Calculated properties

[r2SCAN meta-GGA] amorphous InGaZnO₄ with a low mass density of 5.24 g cm⁻³, H atom (neighbours Ga at 1.62 Å (which has 3 O), Zn at 1.73 Å (3 O); nearest O at 2.69 and 2.69 Å) at an O vacancy holding one H (charge +1; as H on metal; the missing O was bonded to 1 In, 1 Ga and 1 Zn; nearest metals Ga at 1.6 Å, Zn at 2.1 Å, In at 2.5 Å, Zn at 3.0 Å and In at 3.6 Å) (remark: such values missed their lab check, which had only other elements; a learned potential made the glass): ²H C_Q = 0.083 MHz, asymmetry parameter η of the electric field gradient tensor = 0.22